Simulation summary

[DD-RSH-CAM] 2H-WS2 in P63/mmc, hexagonal, Ag_W: dNN(Ag–S) at q = +1 = 2.40 Å, silver displacement from the lattice site in the +1 charge state = 0.36 Å, dNN(Ag–S) at q = 0 = 2.46 Å, silver displacement from the lattice site in the 0 charge state = 0.15 Å, dNN(Ag–S) at q = -1 = 2.45 Å, silver displacement from the lattice site in the -1 charge state = 0.35 Å
[HSE06] wurtzite CdS in P63mc, hexagonal, Ag_Cd: dNN(Ag–S) at q = -1 = 2.55 Å, silver displacement from the lattice site in the -1 charge state = 0.04 Å